rhombohedral indium telluride (In₃Te₂) (R3̄m), (011̄5) facet
functional: r²SCAN+rVV10
workfunction: 4.31 eV

Y5As4S (Immm)
functional: r2SCAN
net spin moment: 0.00 μB per atom

rhombohedral bismuth scandium sulfide (Bi₃ScS₆) (R3̄), (112̄0) facet
functional: r2SCAN
ionization potential: 5.65 eV

orthorhombic barium gadolinium nickel oxide (BaGd₂NiO₅) (Immm)
functional: Boltzmann equation in r²SCAN+U
remark: without scattering by spins
ratio of maximum to minimum directional lattice thermal conductivity at 300 K from the Boltzmann transport equation with r2SCAN+U: 1.63
lowest directional κ_L at 300 K (r2SCAN+U, phonon BTE): 2.29 W m⁻¹ K⁻¹
κ_l,avg (300 K, phonon BTE, r2SCAN+U): 2.96 W m⁻¹ K⁻¹
r2SCAN+U direction-averaged lattice thermal conductivity κ_L for 50 nm grains at 300 K: 2.2 W m⁻¹ K⁻¹

Na3ErI6 (C2)
functional: r²SCAN+rVV10
shear modulus: 8 GPa
Young's modulus of elasticity: 21 GPa

NiAs-type IrSn
functional: r²SCAN, for the best-conducting or the mean polarisation
remark: above a zero of ε1 at 1.33 eV that is too damped to count
first plasmon energy E_p (best-conducting or mean polarisation): 16.29 eV

antiperovskite Mn₃InN
functional: r2SCAN
bulk modulus K: 103 GPa

rhombohedral La₅Se₄Br (R3̄m)
functional: Meep, on r²SCAN
WGP ER (λ = 365 nm): 2.2 dB
WGP transmittance at 365 nm: 70 %

rhombohedral sodium indium selenide (NaInSe₂) (R3̄m)
functional: derived from perturbation theory for the dielectric response (r²SCAN)
maximum principal refractive index n_max: 2.67
average transverse effective charge of indium: 3.36 e

AgCd2InS4 (Cm), (31-3) surface
functional: r2SCAN
E_surf: 0.44 J m-2

wolframite-type MnMoO4 (P2/c)
functional: r²SCAN+U
shear modulus: 40 GPa
Young's modulus of elasticity: 109 GPa

triclinic scandium aluminum oxide (Sc₄Al₄O₁₁) (P1)
functional: r2SCAN
mean atomic volume: 9.7 Å3/atom